Calculated properties

orthorhombic ScGe$_{2}$ (space group Cmcm), -1.6% biaxial strain in the (001) plane | DFT (r2SCAN) | first-shell Sc bond distance (max.): 3.028 angstrom | out-of-plane strain ε$_{⊥}$ for the (001) orientation: 0.907 %